Task: estimate the r2SCAN+D3 result for MgV3O6 in P21.
Answer: average volume per atom 10 Å^3/atom

Task: estimate the DFT-r2SCAN result for Nb4O5 in Cmmm (no spin).
Answer: computed energy band gap 0.0 eV

Task: estimate the DFT-PBE result for antiperovskite Ti3TlN.
Answer: net spin moment 0.0 μ_B/atom

Q: What does rev-vdW-DF2 give for monoclinic RbTaCl6 in C2/c?
A: The hydrolysis energy (forming HCl) is -0.29 eV per H₂O.

Q: What does r2SCAN+U give for orthorhombic Na2CrO3 in Fddd?
A: The magnetic energy difference ΔE = E_other − EFM (lowest-energy other order) is -9.3 meV per magnetic atom.

Q: What does DFT-PBE give for K3MnTe4Br in I4/mcm?
A: The E_f is -0.7 eV per atom.

Q: What does PBEsol+DMFT at 600 K, paramagnetic give for Mn7O8 in Fm-3m (double counting: following, kelvin: 600)?
A: The paramagnetic DMFT band gap is 2.8 eV, the maximum persistent local moment μ_loc (one Cartesian component, paramagnetic DMFT) is 4.8 μB and the highest DMFT-calculated instantaneous local moment along the quantization axis is 4.85 μB.

Task: estimate the r2SCAN+rVV10 result for RbCoSn3 in P63/mmc (remark: the magnetic order is undecided).
Answer: max. atomic moment 1.08 μB, spontaneous magnetization 0.00 T, absolute value of the spin polarization at EF 0.0 % and magnetic energy difference ΔE = E_other − EFM (lowest-energy other order) -1 meV per magnetic atom

Task: estimate the DFT-PBE result for rhombohedral GdBN2 in R-3m.
Answer: theoretical density 5.46 g/cm^3, energy relative to competing phases 101 meV atom⁻¹ and cohesive energy (E_coh) 6.43 eV per atom
In experiments on GdBN2 (rhombohedral, R-3c), the density is 7.06 g/cm³ (X-ray density, X-ray diffraction).

Q: What does r2SCAN+U give for rhombohedral Cs2Ni2(TeO3)3 in R3m?
A: The net spin moment is 0.0 μ_B/atom.

Task: estimate the DFT-PBE result for tetragonal La2Au2In in P4/mbm.
Answer: net spin moment 0.0 μ_B/atom

Task: estimate the DFT-HSE06 result for orthorhombic CsCuZn2Se3 in P222_1.
Answer: computed energy band gap 2.6 eV

Task: estimate the DFT-r2SCAN result for Lu2O2S in P-3m1.
Answer: theoretical density 8.95 g/cm^3, energy relative to competing phases -96 meV atom⁻¹ and cohesive energy (E_coh) 6.92 eV per atom
Measurements on it find a density of 8.9 g/cm³.

Task: estimate the DFT-r2SCAN result for tetragonal NaFeS2 in I-42d.
Answer: net spin moment 0.0 μ_B/atom

Task: estimate the r2SCAN+D4 result for rhombohedral NSO3F3 in R3.
Answer: computed energy band gap 3.5 eV

Q: What does DD-RSH-CAM with spin-orbit coupling give for Mg2AsN3 in Cmc21?
A: The computed Eg^dir − Eg (DD-RSH-CAM) is 0.07 eV.